Calculated properties

DFT-r2SCAN predicts that Li18Ta17TcO36 (P3m1) (remark: the magnetic order is undecided) has a net moment of 0.03 μB per atom.
DFT-r2SCAN gives a neutral oxygen vacancy defect (Vac_O) in langasite-type Ba₃Ga₃TaSi₂O₁₄ (under oxygen-rich conditions) a defect formation energy of 4.93 eV.
r²SCAN+rVV10 predicts that Ag₂BeGeSe₄(102) surface (No. 82) has a surface energy of 0.57 J/m².
r²SCANh gives TaCr11Si24 (F222) a volume of 11.7 Å³ per atom.
HSE06+D3 gives DySeF (No. 129) (remark: 4f levels left out) a theoretical least direct gap of 1.59 eV and a theoretical band gap with spin-orbit coupling of 1.39 eV.
DFT-r2SCAN gives Tb₄Zn₅Ge₆ (No. 36) a bulk modulus of 78 GPa.
DFT-r2SCAN predicts that Ni₂HfSb(101̄3) surface (No. 194) (treated as non-magnetic) has a work function of 4.35 eV.
DFT-r2SCAN gives the (10-1) surface of LaCuW2O8 (P-1) a surface energy of 0.53 J/m².
DFT-HSE06 gives Ba2OI2 (Ibam) a net moment of 0.00 μB per atom.
DFT-r2SCAN predicts that ordered Cd₀.₇₅Zn₀.₂₅S (No. 215) has a volume of 23.8 Å³ per atom.
DFT-r2SCAN predicts that Sc₄CN (No. 10) has a largest atomic moment of 0.09 μB, a magnetisation of 0.00 T, a size of the spin polarisation at Fermi level of 0.00 % and a lead of parallel spins over the best other order of -20 meV per magnetic atom.
DFT-HSE06 gives PbBi6Te10 (R-3m) a theoretical least direct gap of 0.84 eV and a theoretical band gap with spin-orbit coupling of 0.10 eV.